Crystal	Symmetry	Case	Theory	Remark	Result
Rh(100) single-crystal surface	-	-	r2SCAN+rVV10	the program warned about an electronic state	d-band center position of Rh in the first atomic layer, with EF as zero -1.83 eV
β-Si3N4(0001) with surface densities of 6.0 nm⁻² for NH2 and 6.0 nm⁻² for NH	-	band of the bend of NH bonded to two Si (the lower in wavenumber of 2 such; one mode per cell) at the reacting site before the step N-H* + Hf(NMe2)4 → N-Hf(NMe2)3* + HNMe2, 1.5 nm² cell	r2SCAN+rVV10	-	share of the assigned vibration in the band 74 %
a-InGaZnO4 (cooling rate 270 K/ps)	-	Zn atom (bonded to 4 O; 3.52 Å from the defect) at an O vacancy holding one H (charge +1; as H on metal; the missing O was bonded to 1 In and 3 Zn; nearest metals Zn at 1.9 Å, Zn at 2.3 Å, In at 2.6 Å, Zn at 2.9 Å and Ga at 3.2 Å)	r2SCAN meta-GGA	such values missed their lab check; a learned potential made the glass; includes a lasting rearrangement of the glass	⁶⁷Zn NQCC (C_Q) -9.1 MHz; asymmetry parameter of the nuclear quadrupole interaction 0.29
one Ag atom on an ideal, vacancy-free hexagonal bilayer SiO2 film (free-standing)	-	where it lands, in a periodic sheet of 84 atoms	HSE06+rVV10 on r2SCAN+rVV10 geometries	-	highest occupied level relative to vacuum on the atom side -4.62 eV; lowest unoccupied level relative to vacuum on the atom side -3.08 eV
[TiF4(H2O)2] in aqueous solution	-	octahedral, singlet	ωB97M-V/SMD//B3LYP-D4 with no outer waters	-	smallest Wiberg bond order among the Ti–F bonds 0.74; Ti–F Wiberg bond index (highest value) 0.83; titanium–water Wiberg bond order (WBO) 0.29
Hf(NMe2)4 adsorbed on chlorinated monoclinic HfO2(-111), with 2.3 terminal Cl and 6.9 bridging Cl per nm²	-	coverage 0.76 per nm², intact	ωB97M-V//r2SCAN+rVV10	not checked against measurements	ΔE_ads (negative means binding) -0.83 eV
platinum	Fm-3m, no. 225	tungsten on a platinum site at a coherent twin boundary (CTB) on (111)	r2SCAN meta-GGA	this method missed its lab check; the reference site may not be converged	change in fault energy per 1% of sites, estimated for a dilute random solid solution -3.3 mJ/m²
amorphous gallium-zinc oxide (1:5 Ga:Zn)	-	O atom (bonded to 1 Ga and 3 Zn; 3.49 Å from the defect) at an O vacancy holding one H (charge -1; as H on metal; the missing O was bonded to 4 Zn; nearest metals Zn at 1.7 Å, Zn at 2.1 Å, Zn at 2.2 Å, Zn at 2.7 Å and Ga at 3.1 Å)	r2SCAN meta-GGA	not checked against measurements; a learned potential made the glass; it may ionize in a larger cell; metals trap two of the electrons, and in HSE06 such forms are almost never as stable as charge +1; without the cell's charged background, about 0.2 eV higher per unit of positive charge; with the core hole its sign may differ	initial-state O 1s core-level shift (CLS) from the mean O binding energy in the defect-free film -0.22 eV; initial-state contribution to the O 1s binding energy shift, referenced to the same atom with no defect present -0.07 eV
MFM capacitor at V = 0 (film: Pca21 HfO2 (001), both electrodes: WN (0001) with W termination)	-	8 cation planes thick, NiAs-type WN strained to fit the film, abrupt single-domain model, polarization counted from cubic fluorite, at the interface that the polarization points away from	r2SCAN+rVV10	not checked against measurements; the electrode is strained by up to 6.7%	interlayer spacing between the last cation layer of the film and the first electrode layer 2.70 angstrom; rumpling of the electrode's first atomic plane 0.30 angstrom; areal charge density σ of the nearer electrode half from Bader analysis 3.75 e/nm²; mean O Bader charge (outermost O sites of the film) -1.27 e; max. height of film O above the film's terminating cation layer 1.80 angstrom
boron nitride	F-43m, no. 216	W_i defect	DD-RSH-CAM	-	W–N nearest-neighbour bond length for charge +3 1.84 angstrom; W–N nearest-neighbour bond length for charge +2 1.86 angstrom; W–B nearest-neighbour bond length for charge +1 1.89 angstrom; W–B nearest-neighbour bond length for charge 0 1.89 angstrom; W–B nearest-neighbour bond length for charge -2 1.88 angstrom
Cl-terminated Si0.5Ge0.5(100)-(2×1) (one Cl per dimer atom)	-	recoil ejection of Cl from the surface, kick along the outward normal to the Cl atom, which has 1 Cl-Ge bond to the surface and is outermost, 1.22 nm² cell at 0 K	r2SCAN meta-GGA	-	chlorine–germanium bond length to the surface before the kick 2.17 angstrom; initial Bader charge of the Cl recoil atom -0.51 e
Mn substitutional at the W site of freestanding single-layer 2H-WSe2	-	-	HSE06 hybrid DFT	a hybrid suits the metal reservoir poorly; not checked against measurements	formation energy when neutral (from α-Mn and bcc W) 2.01 eV